We ran optB88-vdW//rev-vdW-DF2 on BH2 adsorbed on Ir(211) precovered with 1.6 hfac per nm² (1.82 nm² cell, hfac: hexafluoroacetylacetonate) (remark: the same calculation in rev-vdW-DF2 missed its lab check on clean surfaces; an adsorbed state may be short-lived; the clean surface's cell may differ in width) and found that its change in adsorbate binding energy from the clean surface (positive = weakened, negative = strengthened) is 0.27 eV.
We ran optB88-vdW//rev-vdW-DF2 on Al(CH₃)₃ adsorbed on the Mo(321) surface with 1.8 preadsorbed acetylacetonate ligands per nm² (1.67 nm² cell, acac: acetylacetonate) (remark: the same calculation in rev-vdW-DF2 missed its lab check on clean surfaces; an adsorbed state may be short-lived; it may split as it lands; the layer has a lower arrangement that the search missed; the clean surface's cell may differ in width) and found that its change in adsorbate binding energy from the clean surface (positive = weakened, negative = strengthened) is 0.25 eV.
We ran RPBE//rev-vdW-DF2 on Si-precovered Ru(101̄5) (5.9 Si per nm²) with adsorbed SiH₃ (1.35 nm² cell) (remark: the same calculation in rev-vdW-DF2 missed its lab check on clean surfaces; an adsorbed state may be short-lived) and found that its change in adsorbate binding energy from the clean surface (positive = weakened, negative = strengthened) is 0.13 eV.
When Rh(CH2CHCH2)3 adsorbed on Rh(111) precovered with 5.1 H per nm² (1.57 nm² cell) is calculated with optB88-vdW//rev-vdW-DF2 (remark: the same calculation in rev-vdW-DF2 missed its lab check on clean surfaces; it may split as it lands), the change in adsorbate binding energy from the clean surface (positive = weakened, negative = strengthened) is 0.07 eV.